Computed values

ZrTiCu2 in Cm, #8 (-0.5% strain applied along the [001] axis) was studied in DFT (PBEsol), where its density of states within about 0.4 eV of the Fermi level equals 1.095 states/eV per atom, its spin polarisation near the Fermi level equals 0.45 %, its largest spin moment on one atom equals 0.335 μB, its energy relative to the unstrained cell equals 0.052 meV/atom and its uniaxial stress, positive in tension equals -0.283 GPa. Within DFT (r2SCAN), SnPbO2 in Cm, #8 is found to have a computed smallest direct gap of 1.813 eV. Within DFT (PBEsol), TaWO4 in Cmmm, #65 (under 5 GPa pressure) is found to have a density of states within about 0.2 eV of the Fermi level of 0.464 states/eV per atom. CdCO3 in R-3c, #167 (using the MnCO3 cell parameters) was studied in HSEsol, where its computed smallest direct gap equals 5.923 eV. WTiV2Si4 in Pmm2 was studied in MACE-MPA-0 (machine-learned potential) (remark: doubtful: it relaxed to a cell whose proportions differ from the given one's by over 8%), where its lowest optical phonon at the zone centre (negative if imaginary) equals -117.3 cm⁻¹. BaPbZr2O6 in Pmm2, #25 (+0.8% strain applied along the [001] axis) was studied in DFT (PBEsol), where its volume equals 14.6 Å³ per atom. Within DFT (r2SCAN), ZrTiC2 in Pmmn, #59 (remark: doubtful: it includes the strain energy of another functional's geometry) is found to have a formation energy of -0.98 eV per atom. AgMnO2 in Cmcm, #63 (+3% biaxial (001) strain at constant perpendicular cell length) was studied in MACE-MPA-0 (machine-learned potential), where its energy relative to the unstrained cell equals 14.81 meV/atom and its mean in-plane stress, positive in tension equals 5.506 GPa. Within DFT (PBE), RuNiAl2 in P4/mmm (remark: without LO-TO splitting) is found to have a highest zone-center phonon frequency of 371 cm⁻¹. TlSe-type TlInTe2 in I4/mcm, #140 was studied in GLLB-SC, where its hole mass (harmonic mean over directions) equals 0.342 m_e. Within MACE-MPA-0 (machine-learned potential), WB4 in Immm, #71 is found to have an elastic Debye temperature of 753.9 K. Within DFT (PBE), Ti5Ge3 in P63/mcm, #193 is found to have a density of states within about 0.4 eV of the Fermi level of 0.722 states/eV per atom. TiBr4 in C2/c (+1.2% biaxial strain in the (001) plane) was studied in r2SCAN+D3(BJ), where its energy relative to the unstrained cell equals 0.316 meV/atom and its mean in-plane stress, positive in tension equals 0.266 GPa. Within DFT (LDA), YLiS2O8 in Amm2, #38 (under 10 GPa pressure) is found to have a computed smallest direct gap of 5.491 eV. RhCu in Pmmn, #59 was studied in DFT (PBE), where its density of states within about 0.4 eV of the Fermi level equals 1.084 states/eV per atom and its energy relative to the P-6m2 order equals -31.07 meV/atom. An atomically thin sheet of VSeTe was studied in DFT (PBE) (remark: doubtful), where its ionization potential equals 5.35 eV.